First-principles data

With PBE0-D3(BJ), we obtain for the gas-phase reaction [Mg(iBu)2]2 → 2 Mg(iBu)2 (remark: not checked against measurements) a heat of dissociation at 298 K of 113.1 kJ/mol and a ΔS_rxn at 298 K and 1 bar of 197 J/(mol K).
Calculations on the gas-phase reaction Zr2Br8 → 2 ZrBr4 with ωB97M-V//PBE0-D3(BJ) (remark: not checked against measurements) yield a 298 K dissociation enthalpy of 34.4 kJ/mol.
Calculations on the gas-phase reaction [YMe3]2 → 2 YMe3 with PBE0-D3(BJ) (remark: not checked against measurements) yield a heat of dissociation at 298 K of 223.6 kJ/mol and a ΔS_rxn at 298 K and 1 bar of 200 J/(mol K).
Calculations on the gas-phase reaction [GaMe2(vinyl)]2 → 2 GaMe2(vinyl) with PBE0-D3(BJ) (remark: not checked against measurements) yield a heat of dissociation at 298 K of 69.2 kJ/mol and a ΔS_rxn at 298 K and 1 bar of 216 J/(mol K).
Calculations on the gas-phase reaction [Sc(SiH3)3]2 → 2 Sc(SiH3)3 with CCSD(T)//PBE0-D3(BJ) (remark: not checked against measurements) yield a heat of dissociation at 298 K of 371.4 kJ/mol.
With CCSD(T)//PBE0-D3(BJ), we obtain for the gas-phase reaction [Li(OiPr)]2 → 2 Li(OiPr) (remark: not checked against measurements) a heat of dissociation at 298 K of 240.6 kJ/mol.
Calculations on the gas-phase reaction [YPh3]2 → 2 YPh3 with PBE0-D3(BJ) (remark: not checked against measurements) yield a heat of dissociation at 298 K of 288.8 kJ/mol and a ΔS_rxn at 298 K and 1 bar of 231 J/(mol K).
With ωB97M-V//PBE0-D3(BJ), we obtain for the gas-phase reaction [InH2(NH2)]2 → 2 InH2(NH2) (remark: not checked against measurements) a heat of dissociation at 298 K of 206.1 kJ/mol, a reaction Gibbs free energy at 298 K and 1 bar of 147 kJ/mol, a reaction Gibbs free energy at 500 K and 1 bar of 107 kJ/mol and a reaction Gibbs free energy at 700 K and 1 bar of 67 kJ/mol.
With PBE0-D3(BJ), we obtain for the gas-phase reaction [Be(OH)2]2 → 2 Be(OH)2 (remark: not checked against measurements) a heat of dissociation at 298 K of 217.2 kJ/mol and a ΔS_rxn at 298 K and 1 bar of 177 J/(mol K).
Calculations on the gas-phase reaction [Sb(OMe)3]2 → 2 Sb(OMe)3 with ωB97M-V//PBE0-D3(BJ) (remark: not checked against measurements) yield a heat of dissociation at 298 K of 64.4 kJ/mol, a reaction Gibbs free energy at 298 K and 1 bar of 1 kJ/mol, a reaction Gibbs free energy at 500 K and 1 bar of -44 kJ/mol and a reaction Gibbs free energy at 700 K and 1 bar of -87 kJ/mol.
With rev-vdW-DF2//PBE0-D3(BJ), we obtain for the gas-phase reaction Zr2I8 → 2 ZrI4 (remark: not checked against measurements) a 298 K dissociation enthalpy of 19.9 kJ/mol.
With PBE0-D3(BJ), we obtain for the gas-phase reaction [V(iPr)4]2 → 2 V(iPr)4 (remark: not checked against measurements; a ground state's spin is unsure; the dimer is a loose pair) a heat of dissociation at 298 K of 17.3 kJ/mol and a ΔS_rxn at 298 K and 1 bar of 186 J/(mol K).
Calculations on the gas-phase reaction [SnI2]2 → 2 SnI2 with PBE0-D3(BJ) yield a heat of dissociation at 298 K of 114.0 kJ/mol and a ΔS_rxn at 298 K and 1 bar of 180 J/(mol K).
Calculations on the gas-phase reaction [Ga(SMe)3]2 → 2 Ga(SMe)3 with ωB97M-V//PBE0-D3(BJ) (remark: not checked against measurements) yield a heat of dissociation at 298 K of 118.8 kJ/mol, a reaction Gibbs free energy at 298 K and 1 bar of 56 kJ/mol, a reaction Gibbs free energy at 500 K and 1 bar of 17 kJ/mol and a reaction Gibbs free energy at 700 K and 1 bar of -21 kJ/mol.
Calculations on the gas-phase reaction [Ag(OtBu)]2 → 2 Ag(OtBu) with r2SCAN-D4//PBE0-D3(BJ) (remark: not checked against measurements) yield a heat of dissociation at 298 K of 178.3 kJ/mol.
With PBE0-D3(BJ), we obtain for the gas-phase reaction [Zn(vinyl)Cl]2 → 2 Zn(vinyl)Cl (remark: not checked against measurements) a heat of dissociation at 298 K of 75.1 kJ/mol and a ΔS_rxn at 298 K and 1 bar of 164 J/(mol K).
With CCSD(T)//PBE0-D3(BJ), we obtain for the gas-phase reaction [AgEt]2 → 2 AgEt (remark: not checked against measurements) a heat of dissociation at 298 K of 73.2 kJ/mol.
Calculations on the gas-phase reaction [ZrBr4]2 → 2 ZrBr4 with ωB97M(2)//PBE0-D3(BJ) (remark: not checked against measurements) yield a heat of dissociation at 298 K of 37.8 kJ/mol.
Calculations on the gas-phase reaction [BMe2(OEt)]2 → 2 BMe2(OEt) with ωB97M(2)//PBE0-D3(BJ) (remark: not checked against measurements) yield a heat of dissociation at 298 K of 26.5 kJ/mol.
With rev-vdW-DF2//PBE0-D3(BJ), we obtain for the gas-phase reaction Cu2(Me-amd)2 → 2 Cu(Me-amd) (Me-amd: N,N'-dimethylacetamidinate) (remark: not checked against measurements) a 298 K dissociation enthalpy of 424.2 kJ/mol.
With CCSD(T)//PBE0-D3(BJ), we obtain for the gas-phase reaction [BCl2(OEt)]2 → 2 BCl2(OEt) (remark: not checked against measurements) a heat of dissociation at 298 K of 46.1 kJ/mol.
With PBE0-D3(BJ), we obtain for the gas-phase reaction [Al(OH)3]2 → 2 Al(OH)3 (remark: not checked against measurements) a heat of dissociation at 298 K of 240.4 kJ/mol and a ΔS_rxn at 298 K and 1 bar of 163 J/(mol K).
With ωB97M(2)//PBE0-D3(BJ), we obtain for the gas-phase reaction [BCl2(SH)]2 → 2 BCl2(SH) (remark: not checked against measurements) a heat of dissociation at 298 K of -2.9 kJ/mol.
Calculations on the gas-phase reaction [B(NHMe)3]2 → 2 B(NHMe)3 with r2SCAN-D4//PBE0-D3(BJ) (remark: not checked against measurements; the dimer is a loose pair) yield a heat of dissociation at 298 K of 17.2 kJ/mol.